Calculated properties

PBE predicts that NiCu [Cmmm] (at 6 GPa) has a mean atomic volume of 11 A^3/atom.

PBEsol gives Mg2PdZn [P4/mmm] (-3% uniaxial strain along [110]) a lowest q = 0 optical phonon frequency ν_opt (minus sign if imaginary) of 107.2 1/cm.

AM05 predicts that NaSnP [P6_3mc] (biaxially strained by +2% in the (10-10) plane) has a calculated direct band gap of 1.101 eV.

r2SCAN gives SnGe4Te5 [Cm] (biaxially strained by +2.4% in the (001) plane, cell otherwise fixed) (remark: doubtful) an electron effective mass of 0.23 m0.

PBE+D3(BJ) predicts that SrSnO2 [P4mm] (remark: doubtful: the cell is unstable against strain in DFT) has a stiffness matrix element C11 of 85.01 GPa, a stiffness matrix element C12 of 104.5 GPa, a stiffness matrix element C13 of 42.68 GPa, a stiffness matrix element C33 of 32.63 GPa and a stiffness matrix element C44 of 27.96 GPa.

PBEsol predicts that magnesium germanium nitride [P3m1] has a stiffness matrix element C33 of 275.7 GPa and a stiffness matrix element C44 of 53.93 GPa.

PBE+D3 gives SbI3Cl8 [P-1] ([100] axis strained uniaxially by +1%) (remark: doubtful) a directionally averaged hole effective mass (harmonic mean) of 3.536 m0.

r2SCAN+D3(BJ) predicts that PbSnAs2 [R3m] has a mean atomic volume of 34 A^3/atom.

PBEsol predicts that Mg5ZnO6 [P4/mmm] has a mean atomic volume of 9 A^3/atom.

r2SCAN predicts that Mg3Al [P63/mmc] (remark: doubtful) has a near-Fermi-level density of states (DOS, window half-width ≈ 0.2 eV) of 0.462 states/eV per atom.

PBE+D3(BJ) predicts that InAuO [Cmme] (at 6 GPa) has a mean atomic volume of 18 A^3/atom.

optB88-vdW gives Cd4SeTe3 [R3m] (biaxially strained by +2% in the (10-10) plane) (remark: doubtful: the gap is so narrow that the bands may be crossed or inverted) a calculated bandgap energy of 0.1 eV.